Simulation summary

## orthorhombic Ca2Pd2Ag (Immm), (001) facet
r2SCAN results
remark: on (001), next to Ca and Pd
dissociation barrier of adsorbed N2 (r2SCAN): 2.86 eV
dissociative adsorption barrier of gas-phase N2 (r2SCAN): 2.60 eV
r2SCAN dissociative adsorption energy of N2 (adjacent fragments): 1.33 eV
r2SCAN TS energy for N2 dissociation relative to the gas-phase molecule and clean surface: 2.598 eV

## tetragonal Nb3Te2 (I4/mmm)
r2SCAN+rVV10 results
mass density: 7.86 g/cm3
decomposition energy ΔE_d (compound minus competing phases): 0 meV per atom
cohesive energy (E_coh): 5.48 eV atom⁻¹
N(E_F): 0.51 per eV per atom

## double perovskite Ca2AlNbO6
r2SCAN+rVV10 results
mean atomic volume: 11.0 Å3/atom

## hexagonal BaBe3O4 (P-62c)
r2SCAN results
formation energy per atom: -2.94 eV atom⁻¹

## tetragonal Y8Ta8Pt48O (I4mm), NM calculation
r2SCAN results
mean atomic volume: 16.4 Å3/atom

## monoclinic Sc7In8TiSe16 (C2/m)
HSEsol results
formation energy per atom: -1.29 eV atom⁻¹

## cubic Ti7NbN8 (Fm-3m)
r2SCAN+rVV10 results
mean atomic volume: 9.6 Å3/atom

## Na12Co4NbO4(CO3)4(PO4)3 (P1)
HSE06 results
remark: the magnetic order is undecided
maximum local moment m_max: 2.63 μ_B
net magnetization: 0.00 T
energy of the lowest non-ferromagnetic order relative to the ferromagnetic state: -2 meV per magnetic atom

## cubic Sc3Ga5O12 (Ia-3d), interstitial chromium
the study of a defect (r2SCAN, against HSE06's band edges) results
defect formation energy at mid-gap under the most favorable growth conditions: 1.59 eV
interstitial E_f at E_F = E_g/2 (elemental chemical potential): 0.49 eV

## trigonal PdTe5 (P-3m1)
r2SCAN results
formation energy per atom: -0.10 eV atom⁻¹

## Zr26RuO54 (Fm-3m)
r2SCAN results
mass density: 6.26 g/cm3
decomposition energy ΔE_d (compound minus competing phases): 72 meV per atom
cohesive energy (E_coh): 7.36 eV atom⁻¹

## trigonal Zr3Tc2Tl (P-3m1), (10-13) facet
r2SCAN results
electron work function: 4.09 eV

## trigonal SrMg2N2 (P-3m1)
the Wannier-Mott model (on r2SCAN's masses and permittivity) results
excitonic binding energy E_B from the Mott–Wannier model: 0.078 eV
exciton Bohr radius (Wannier-Mott model): 17.2 Å

## monoclinic Bi7O5F11 (C2), (100) facet
r2SCAN results
surface energy σ: 0.39 J/m²

## monoclinic Na2ZrS3 (C2/m), phosphorus replacing sulfur
r2SCAN+rVV10, against HSE06's band edges results
ionisation energy of the defect's deepest level with respect to the closer band edge: 1.14 eV
donor ionisation energy (E_C − E_D): 1.58 eV
dopant acceptor level above the VBM: 1.14 eV

## hexagonal Zn2TiON2 (P63mc)
HSE06 results
calculated smallest direct band-gap energy E_g,dir: 3.82 eV